crystal & space group & method & absolute local spin moment on Np including SOC [μB] \\
\hline
potassium thallium neptunium sulfide (K$_{3}$TlNp$_{2}$S$_{6}$) & C2/m & r2SCAN+rVV10 & 2.70 \\